bare Ta(110) surface, surface Ta atom (bonded to 10 Ta, and to 2 C and O of the adsorbate; level with the adsorbate-free surface's top heavy atom) beside reacted W(CO)6 (split into C5O5W (on Ta) and CO (on Ta)), adsorbate coverage of 0.81 per nm² by r2SCAN+rVV10 (remark: other products may be lower) -> shortest Ta–Ta bond 2.79 Å, maximum bond distance r$_{max}$(Ta–Ta) 3.69 Å, distance from Ta to the nearest C atom of the adsorbate 2.02 Å, maximum Ta–C bond distance to the adsorbate 2.21 Å, tantalum–oxygen bond distance to the adsorbate 2.25 Å
HfO$_{2}$ (Pca2$_{1}$), Si dopant on a Hf site next to a Sc dopant on a Hf site, charge -2, C1 symmetry, atom: the defect's Si, with 3 O as neighbours by DFT-r2SCAN -> Einstein frequency along the stiffest axis (all other atoms fixed) 540 1/cm, middle principal Einstein frequency of the atom with the rest of the lattice held fixed 518 1/cm, single-atom vibrational frequency in the softest direction with all other atoms frozen 426 1/cm
single H substituting for one O in amorphous In–Sn oxide of composition In:Sn = 1:1, Fermi level at the conduction-band minimum, relative to ½O$_{2}$ and ½H$_{2}$ by DFT-HSE06 (remark: a learned potential made the glass; not checked against measurements; some of its traps are shallow in r2SCAN, and may ionise in a larger cell; at some sites another trap is over 1 eV lower) -> σ(E$_{f}$) over sites, q = -1 0.82 eV
bare Ni(111), ordered monolayer of the phosphonic acid C18H39O3P (R-PO(OH)2 → RPO3* + H2, R = octadecyl), 4.81 molecules per nm², 1 per cell by rev-vdW-DF2 (remark: this kind of calculation missed its lab check; such tilts were far too large) -> tail-group tilt (from surface normal) 36 degrees
amorphous InGaZnO_x (In/Ga/Zn molar ratio 2/1/1), O atom (bonded to 1 In and 2 Ga; 3.84 Å from the defect) at interstitial H (charge +1; as a hydroxyl; nearest metals Ga at 2.3 Å, In at 2.6 Å, In at 2.8 Å, Ga at 3.1 Å and In at 3.2 Å) by DFT-r2SCAN (remark: such values missed their lab check; a learned potential made the glass; includes a lasting rearrangement of the glass) -> ¹⁷O quadrupolar coupling constant C_Q 6.05 MHz, asymmetry η$_{Q}$ of the quadrupole coupling tensor 0.64
gas-phase abstraction Cu(hfac)(cod) + H → Cu(cyclo[CH2CH2CHCHCH2CHCHCH])(hfac) + H2, cod: 1,5-cyclooctadiene, hfac: hexafluoroacetylacetonate by transition-state theory with Eckart tunneling on PW6B95-D3(BJ)//ωB97X-D3(BJ) (remark: not checked against measurements) -> log10 of the high-pressure-limit rate constant (cm³ molecule⁻¹ s⁻¹) at 100 °C -11.9, log10 of the high-pressure-limit rate constant (cm³ molecule⁻¹ s⁻¹) at 200 °C -11.7, log10 of the high-pressure-limit rate constant (cm³ molecule⁻¹ s⁻¹) at 300 °C -11.5, log10 of the high-pressure-limit rate constant (cm³ molecule⁻¹ s⁻¹) at 400 °C -11.3
romarchite (SnO), missing O atom, spin state with total moment 0 μB for defect charge +2 and 1 μB for defect charge +1 by DD-r2SCAN (remark: one charge is never the lowest (negative U); such barriers missed their lab check, and real ones can be far lower) -> classical barrier for hole capture at charge state +1 (configuration-coordinate diagram) 0.02 eV
Al$_{2}$O$_{3}$ on (0001) GaN, O atom (bonded to 3 Al at 1.79 to 1.84 Å; 5.2 Å from the defect's centre; 3.1 Å into the amorphous Al2O3 from the interface at the Ga face (0001) of GaN) at an O vacancy (charge +2; 1.1 Å into the amorphous Al2O3 from the interface at the Ga face (0001) of GaN) in a stack by HSE06 ΔSCF (remark: atoms' shifts narrowly missed their lab check; one small model of the interface; the glass has partly ordered; includes a wider rearrangement of the stack) -> O 1s core-level shift relative to the same atom in the defect-free structure 0.96 eV
4H-SiC (P6$_{3}$mc), interstitial H atom next to a Be dopant on a Si site, 4H polytype, charge 0, spin 1/2, on the quasi-cubic site of Si, about C1 symmetry, nucleus: Si with 4 C at 1.87 to 1.90 Å, 1.87 Å from the atom with the most spin by DFT-HSE06 (remark: the isotropic part lacks core polarization) -> ²⁹Si isotropic hyperfine coupling constant 18.4 MHz, anisotropic ²⁹Si hyperfine constant b (A∥ = a + 2b) -1.23 MHz
reaction Rh(C2H4)2(acac)* → Rh(CH3C(O)CHC(CH2)O)(C2H4)2* + H* on Rh(111) precovered with 15.9 Si per nm², 1.57 nm² cell, acac: acetylacetonate by rev-vdW-DF2 (remark: this method missed its lab check on clean surfaces' barriers) -> transition-state energy relative to the adsorbed reactant 1.78 eV, reverse reaction barrier with respect to separately adsorbed products 2.71 eV, saddle-point energy with respect to the gaseous reactant 0.78 eV
CH$_{3}$OH* decomposition to CH$_{3}$O* + H* over Mo(110) in the presence of coadsorbed ethylcyclopentadienyl (EtCp) at 2.3 nm⁻², A = 1.75 nm² by rev-vdW-DF2 (remark: not checked against measurements) -> ΔE of reaction with adsorbates at infinite separation -1.48 eV
Sb_Sn-doped Zn$_{2}$SnO$_{4}$ (P$_{4122}$) at 6.25% Sn-site occupancy, 7.7×10²⁰ cm⁻³, neutral dopants in a periodic supercell, undoped r2SCAN lattice parameters, without SOC by LAK on r2SCAN geometries (remark: the same calculation in HSE06 missed its lab check) -> E$_{F}$ − E$_{VBM}$ 3.145 eV, absorption-edge blueshift 0.874 eV, electron optical effective mass 0.400 m_e, ω$_{p}$ (unscreened) 1.63 eV